Simulation summary

CoFe (space group Pm-3m)
functional: PBE+D2
calculated bandgap: 0.00 eV
measured: CoFe (phase not stated): band gap 0 eV (metallic, no gap)

NaLiTa2O6 (space group R3)
functional: DFT (PBEsol)
remark: doubtful
calculated bandgap: 3.29 eV

HfNiSi, (110) film, thickness: approx. 10 Å, indexing: ordered cell, substitution: Pd for outermost Hf
functional: HSE03
calculated bandgap: 0.00 eV

Ge2Sb4Se3Te5 (space group Cm), sheet, 1 ML
functional: r²SCAN+rVV10
calculated bandgap: 0.75 eV

WMo3SSe7 (space group Cm), sheet, 1 ML
functional: HSE06@PBE
calculated bandgap: 2.05 eV

BaCa2S3 (space group P-3m1)
functional: PBE+D3(BJ)
calculated bandgap: 2.01 eV

LaYAl2O6 (space group R32)
functional: DFT (PBE)
remark: doubtful
calculated bandgap: 4.55 eV

Cs3Cd2PbF9 (space group P-3m1)
functional: PW91
calculated bandgap: 3.28 eV

indium monophosphide (InP), (110)-oriented surface, 16.6-Å-thick slab
functional: DFT (PBE)
calculated bandgap: 1.20 eV
measured: bulk InP (sphalerite, F-43m): band gap 1.35 eV (at Γ)

MoSi2-type FeAl2, (001)-oriented surface, 12.7-Å-thick slab
functional: DFT (PBE)
remark: doubtful
calculated bandgap: 0.00 eV

Sn3H, sheet, outermost H replaced by Cl
functional: HSE06 hybrid DFT
remark: doubtful: the step to a band edge, which was taken from another method's bands, may not hold here
calculated bandgap: 0.00 eV

ordered Mg0.5Zn0.5Se (space group P3m1), (11-20)-oriented surface, 10.2-Å-thick slab
functional: HSE06@PBE
calculated bandgap: 3.27 eV

NaCl-type indium monoantimonide
functional: RPBE
calculated bandgap: 0.00 eV
measured: InSb (sphalerite, F-43m): band gap 0.17 eV (300 K, direct)

Sc2CN (space group P4/mmm)
functional: HSE06 hybrid DFT
calculated bandgap: 0.00 eV

HfZrTi6N8 (space group Amm2)
functional: revPBE
calculated bandgap: 0.00 eV

thallium monoselenide (TlSe) (space group I4/mcm), (101)-oriented surface, 10.3-Å-thick slab
functional: DFT-LDA
calculated bandgap: 0.51 eV
measured: bulk TlSe (I4/mcm): band gap 0.74 eV (298 K)